Calculated properties

Formula; Space group; Functional; Formation energy [eV/atom]
CrB-type PrGa; -; DFT (r2SCAN); -0.69
Zr3TlN; Cmcm; DFT (r2SCAN); -0.97